Calculated properties

According to a mean-field microkinetic model on rev-vdW-DF2 (worse than guessing on published processes), thermal ALD of Ru on Ru(0001) from RuF5, then CH3CH2I, then H2 (doses: 10 Pa for 2 s then 100 Pa for 10 s then 100 Pa for 10 s, with 5 s purges) (remark: this model missed its lab check; no growth of Ru; that may be false, as this functional puts deposition too far uphill; not yet steady; a gap in growth may be false, as a full layer can jam in the model) has a net Ru loading per cycle at T = 300 °C of 0.019 atoms/nm².

According to a mean-field microkinetic model on RPBE//rev-vdW-DF2 (worse than guessing on published processes), thermal ALD of RuSi on Ru/Si-terminated CsCl-type RuSi(110) from RuCp2, then SiH2Cl2 (doses: 10 Pa for 2 s then 100 Pa for 10 s, with 5 s purges) (remark: this model missed its lab check; growth from the precursor alone may be false; the model has no sink for the precursor's carbon, so any that stays limits growth; some by-products' volatility is assumed; no growth of RuSi; that may be false, as this functional puts deposition too far uphill) has a net Ru loading per cycle at T = 100 °C of 0.00 atoms/nm², a net Si loading per cycle at T = 100 °C of 0.00 atoms/nm², a net Ru loading per cycle at T = 200 °C of 0.00 atoms/nm², a net Si loading per cycle at T = 200 °C of 0.00 atoms/nm², a net Ru loading per cycle at T = 300 °C of 0.00 atoms/nm² and a net Si loading per cycle at T = 300 °C of 0.00 atoms/nm².